Computed values

Q: What does r2SCAN+rVV10 on rescaled rev-vdW-DF2 geometries give for Al in place of one Si atom 5.0 Å below the Ni/Si-terminated NiSi(010) surface (axes b < a < c) (remark: the same calculation in rev-vdW-DF2 missed its lab check on pure metals)?
A: The substitution energy of Al for Si relative to bulk Al and bulk Si is 0.00 eV.

Task: estimate the rev-vdW-DF2 result for the fragmentation of Ru(10-15)-bound SiN(C(CH3)(NCH3))(CH3) into adsorbed atomic silicon and adsorbed N,N'-dimethylacetamidinate (Me-amd) (Me-amd: N,N'-dimethylacetamidinate) (remark: this method missed its lab check).
Answer: energy barrier for the surface reaction from the adsorbed initial state 0.45 eV